DFT results

1. Y6InGaN8 (space group C2/m, monoclinic): DFT-LDA (remark: doubtful: it includes the strain energy of another functional's geometry) formation energy -1.57 eV per atom
2. Cs3YBr6 (space group Fm-3m, cubic): r2SCAN meta-GGA formation energy -2.20 eV per atom